Computed values

Calculations on one HCl molecule in hydrogenated a-SiCN containing 21 atom % H (Si₄₆N₃₂C₂₆H₂₈ supercell) (bottleneck of one simulation box, ring composition Si11C5N6, nearest atom of the unperturbed glass 1.77 Å from the center, minimum guest–host separation r(H···H) = 1.42 Å) with r2SCAN on r2SCAN+rVV10 geometries (remark: not checked against measurements; the glass is a bond-switching model; for the intact gas, which may also react with the glass; counted from a lower form of the glass) yield a diffusion activation energy E_D (maximum along the most favourable pathway through the glass, measured from the most stable site) of 1.48 eV. Calculations on one NH3 molecule in SiBCN glass (H atomic fraction 8%, model stoichiometry Si₂₈B₂₄N₅₄C₈H₁₀) (at one cell's bottleneck, in a ring of 6 Si, 3 B, 2 C and 7 N atoms, centred 1.44 Å from the nearest atom of the undisturbed glass, closest contact N to H 1.99 Å) with rev-vdW-DF2 on r2SCAN+rVV10 geometries (remark: not checked against measurements; the glass is a bond-switching model; for the intact gas, which may also react with the glass; counted from a lower form of the glass) yield a diffusion activation energy E_D (maximum along the most favourable pathway through the glass, measured from the most stable site) of 3.07 eV. With PBE0-D3(BJ) on r2SCAN+rVV10 geometries, we obtain for one triplet O2 molecule in Al₂SiO₅ in the amorphous state (remark: not checked against measurements; a learned potential made the glass; the search can miss sites where the gas takes an electron or reacts; in some cells counted from a lower form of the glass) a median diffusion barrier over 5 cells (highest point on the lowest-barrier path through the glass, relative to the lowest-energy site) of 2.15 eV. Calculations on one NO molecule in Si₄O₅N₂ in the amorphous state with r2SCAN+rVV10 (remark: not checked against measurements; a learned potential made the glass; the search can miss sites where the gas takes an electron or reacts; in some cells a structure isn't fully relaxed) yield a median diffusion barrier over 5 cells (highest point on the lowest-barrier path through the glass, relative to the lowest-energy site) of 1.62 eV and a zero-point-corrected migration barrier (maximum along the most favorable pathway through the glass, referenced to the deepest site, median of 5 simulation cells) of 1.65 eV. With PBE0-D3(BJ) on r2SCAN+rVV10 geometries, we obtain for one H2 molecule in TiSi₂O₆ in the amorphous state (one amorphous cell, at its Ti2Si4O6 ring bottleneck, nearest atom 1.94 Å from the center in the gas-free matrix, minimum penetrant–matrix distance H–O 2.26 Å) (remark: not checked against measurements; a learned potential made the glass; counted from a lower form of the glass) a diffusion activation energy E_D (maximum along the most favourable pathway through the glass, measured from the most stable site) of 0.45 eV.